amorphous InGaZnO_x (In/Ga/Zn molar ratio 1/1/2), In atom (bonded to 6 O; 3.05 Å from the defect) at interstitial H (charge -1; as a hydroxyl; nearest metals Zn at 2.2 Å, In at 2.4 Å, Zn at 2.4 Å, Zn at 2.7 Å and Zn at 3.0 Å)
functional: HSE06 on r2SCAN geometries
remark: such values missed their lab check, which had only other elements; a learned potential made the glass; it may ionize in a larger cell; metals trap two of the electrons, and in HSE06 such forms are almost never as stable as charge +1
quadrupole coupling C_Q of ¹¹⁵In: 152 MHz

Ru(0001) slab with H adatoms in threefold fcc sites at full monolayer coverage, C atom (bonded to 3 H and C; one of 3 alike) of intact adsorbed (3-aminopropyl)triethoxysilane, adsorbed at a surface density of 0.63 × 10¹⁴ per cm²
functional: PBEsol ΔSCF on r2SCAN+rVV10 geometries
remark: its lab check passed, but had no case like this; at best metastable, as a reacted form is lower
core-level C 1s binding energy (from the Fermi level, calibrated to one measured line): 284.81 eV